Simulation summary

Task: estimate the DFT (r2SCAN) result for Mn3Ru in No. 63.
Answer: elastic constant (C44) 23.9 GPa, elastic constant (C55) 78.2 GPa and elastic constant (C66) 82.6 GPa

Task: estimate the DFT (r2SCAN) result for Cs2RbPdF6 in No. 139.
Answer: nearest neighbours (Pd–F) 1.96 Å, nearest neighbours (Rb–F) 2.63 Å and nearest neighbours (Cs–F) 3.26 Å

Q: What does r²SCAN+U give for Fe2Sn(PO4)3 in No. 167?
A: The electron effective mass is 2.70 electron masses.

Q: What does DFT (r2SCAN) give for La4RuSn in No. 15?
A: The formation energy is -0.50 eV per atom.